Task: estimate the ωB97M-V//r²SCAN+rVV10 result for the etch step (*O)2SiF2 + Cl(g) → (*O)SiClF2 + *O• (Cl• breaking the Si-O back bond, from the Si side; once the site has reacted with 1 HF) on amorphous SiO2 with 4.1 F per nm² (at a site where one Si atom starts bonded to F at 1.56, F at 1.57, O at 1.60, O at 1.60 Å, 1.45 nm² cell) (remark: not checked against measurements; one patch of a glass that a learned potential made; one site of one small amorphous model; the surface is metastable, as it has a lower form; without the halogen atom's spin-orbit coupling).
Answer: adsorption energy before reaction (negative if bound) -0.31 eV

Task: estimate the r²SCAN+rVV10 result for the ligand transfer O* + COF2 → O-COF* + F*, which hands F to a top Al atom (originally bonded to 3 O) on unmodified α-Al2O3(0001) surface (in-plane supercell area: 1.37 nm2) (remark: not checked against measurements).
Answer: adsorption energy before reaction (negative if bound) -1.33 eV, E(product) − E(separated reactants) -2.28 eV and energy of reaction at the most stable site found, referenced to the separated reactants -2.83 eV

Task: estimate the rev-vdW-DF2//r²SCAN+rVV10 result for the etch step (*Ge)SiI3 + H2O(g) → *GeH + SiI3(OH)(g) (H2O breaking the last Si-Ge back bond) on H-Ge(111) surface with each top Ge atom singly terminated (lateral cell size: 1.25 nm²) (remark: not checked against measurements).
Answer: reactant adsorption energy (negative if bound) -0.21 eV, ΔE_rxn with reactants and products at infinite separation -0.08 eV, reaction energy from separated reactants to adsorbed products -0.51 eV and desorption energy E_des of the volatile product 0.43 eV

Task: estimate the r²SCAN+rVV10 result for the etch step (*Si)3SiCl + Br2(g) → (*Si)2SiBrCl + *SiBr (Br2 breaking the Si-Si back bond) on Si(111), with one Cl on each top Si atom (1.15 nm² cell) (remark: not checked against measurements).
Answer: adsorption energy before reaction (negative if bound) -0.20 eV

Q: What does HSE06-D3(BJ)//r²SCAN+rVV10 give for the etch step CF4(g) → CF2 (on 1 N) + 2 F (each on 1 Al), with the surface's Al-N formed, and Al-N parted (CF4 breaking its C-F bond) on bare AlN(10-10) (0.93 nm² cell) (remark: not checked against measurements; crowded by its periodic images)?
A: The reactant adsorption energy (negative if bound) is -0.28 eV and the E(product) − E(separated reactants) is -5.23 eV.

Task: estimate the ωB97M-V//r²SCAN+rVV10 with a CCSD(T) cluster correction result for the etch step H(g) → H (on its neighbour C), with the surface's C-C parted (the first reaction of H• near the C-C back bond of (*C)2(*CF)CF) on C(100)-(2×1):F diamond, singly F-terminated dimer atoms (in-plane supercell area: 1.01 nm2) (remark: not checked against measurements).
Answer: adsorption energy before reaction (negative if bound) 0.00 eV and E(product) − E(separated reactants) 0.74 eV

Q: What does HSE06-D3(BJ)//r²SCAN+rVV10 with a ωB97M-V cluster correction give for the reaction GaCH3(g) + H* → GaH(CH3)* (insertion in a surface bond) at a surface Ge atom next to Ge on (2×1) phase of H-capped Si(001) (computational cell spanning 2.36 nm^2) (remark: not checked against measurements)?
A: The reactant adsorption energy (negative if bound) is -0.50 eV and the energy of reaction from isolated reactants to product is -1.34 eV.

Q: What does HSE06-D3(BJ)//r²SCAN+rVV10 give for the reaction N-Ti(NH2)(NMe2)2* + NH3 → N-Ti(NH2)2(NMe2)* + HNMe2 (co-reactant's ligand exchange; following N-H* + Ti(NMe2)4 → N-Ti(NMe2)3* + HNMe2 and then N-Ti(NMe2)3* + NH3 → N-Ti(NH2)(NMe2)2* + HNMe2; the grafted Ti is bonded to one NH of the surface) on β-Si3N4(0001) with 6.0 NH2 and 6.0 NH per nm² (1.50 nm² cell) (remark: not checked against measurements)?
A: The reactant adsorption energy (negative if bound) is -0.34 eV, the reaction energy with reactants and products at infinite separation is 0.30 eV, the net energy change from isolated reactants to isolated products at the most favorable site examined is 0.19 eV, the reaction energy from isolated reactants to adsorbed products (before desorption) is 0.36 eV and the E_des of the gas-phase product is -0.06 eV.